Calculated properties

## amorphous In-Ga-Zn-O (In:Ga:Zn = 1:3:2), In atom (neighbours O at 2.06, 2.12, 2.15 and 2.17 Å; H at 1.82 Å; nearest metal Zn at 2.95 Å; 1.82 Å from the defect) at interstitial H (charge -1; as H on metal; nearest metals In at 1.8 Å, Ga at 2.7 Å, Ga at 2.7 Å, Zn at 2.8 Å and Zn at 2.9 Å)
DFT-r2SCAN results
remark: not checked against measurements; a learned potential made the glass; usually not the lowest form at this charge; without the cell's charged background, about 0.2 eV higher per unit of positive charge; with the core hole its sign may differ
initial-state indium 1s core-electron binding energy minus its mean value in the film without defects: -0.37 eV
ΔEB(In 1s, initial state) with respect to the same site in the defect-free cell: -0.34 eV

## Zn,O-codoped wurtzite Al0.75Sc0.25N with 8.33% of the cation sites occupied by Zn and 8.33% of the anion sites by O, fully relaxed, single Al32Sc12Zn4N44O4 SQS
r²SCAN+rVV10 results
remark: this method missed its lab check
kt^2: 17.4 %